Simulation summary

NbO₂F (space group Imma)
functional: r2SCAN
theoretical EP at the smallest direct gap: 0.00 eV

LiSc2TcAg2 (space group P4/mmm)
functional: PBEsol
total magnetic moment per atom: 0.0 μB per atom

InTeBr (space group P2₁/c)
functional: r2SCAN, of the electrons alone, at long wavelengths
birefringence: 0.393
index of refraction (n): 2.413

K3BaSbTe (space group P-6m2)
functional: r2SCAN
volumetric mass density: 3.62 g/cc
decomposition energy ΔEd (compound minus competing phases): 41 meV atom⁻¹
cohesive energy: 2.65 eV per atom

CaFe₂Si₂ (space group I4/mmm)
functional: PBEsol
total magnetic moment per atom: 0.3 μB per atom

orthorhombic Sr₂Si (space group Pnma)
functional: HSE06
theoretical E_gap: 0.8 eV

K₃OI (space group Pm3̄m)
functional: HSE06
theoretical min. direct gap: 2.37 eV

SiOS (space group I2₁2₁2₁)
functional: PBE0
Eg^PBE0: 5.47 eV